DFT results

formula & case & method & remark & result \\
\hline
M-phase (P21/c) HfO$_2$ (101) film with 3 layers of metal ions and vacuum on both sides & bare & r2SCAN+rVV10 & not checked against measurements; the film left that phase as it relaxed, and what it became depends on the search & mean bond length in cation layer 1 (counted from the surface, mean of both faces) 2.022 Å; mean bond length in cation layer 2 (counted from the surface, mean of both faces) 2.055 Å \\
Pca2_1 Hf$_{0.5}$Zr$_{0.5}$O$_2$ (001) slab in vacuum (6 cation layers) & polar axis c, Hf and Zr in alternate planes, with 1 × (3 O replaced by 2 N) on each face per 26 Å² cell, faces named by its polarization as cut & r2SCAN+rVV10 & not checked against measurements; the film left that phase as it relaxed, and what it became depends on the search & mean bond length in cation layer 1 (counted from the polarization's positive face) 2.074 Å; mean bond length in cation layer 2 (counted from the polarization's positive face) 2.104 Å; mean bond length in cation layer 3 (counted from the polarization's positive face) 2.122 Å; mean bond length in cation layer 4 (counted from the polarization's positive face) 2.121 Å; mean bond length in cation layer 5 (counted from the polarization's positive face) 2.105 Å; mean bond length in cation layer 6 (counted from the polarization's positive face) 2.073 Å \\
Pca2_1 ZrO$_2$ (111) slab in vacuum (10 cation layers) & polar axis c, bare & r2SCAN+rVV10 & not checked against measurements & mean bond length in cation layer 1 (counted from the polarization's positive face) 2.112 Å; mean bond length in cation layer 2 (counted from the polarization's positive face) 2.139 Å; mean bond length in cation layer 3 (counted from the polarization's positive face) 2.141 Å; mean bond length in cation layer 4 (counted from the polarization's positive face) 2.139 Å; mean bond length in cation layer 5 (counted from the polarization's positive face) 2.138 Å; mean bond length in cation layer 6 (counted from the polarization's positive face) 2.138 Å \\